{"compound": "Bi2O2ClBr", "system": "free-standing 2D crystal, biaxial strain ε∥ = +2%", "method": "GLLB-SC", "computed electronic band gap [eV]": 4.4}
{"compound": "HfTiMo2O10", "space_group": "No. 2", "system": "+1.6% uniaxial deformation along [001]", "method": "GGA-PBEsol", "me* [m_e]": 1.02}
{"compound": "Sc4SiGeO10", "space_group": "No. 119", "system": "[110], [001] shear strain component = +1.5%", "method": "HSE06", "computed electronic band gap [eV]": 4.6}
{"compound": "MgZn3SeTe3", "space_group": "No. 38", "method": "PET-OMat-S (machine-learned potential)", "average volume per atom [Å³/atom]": 29}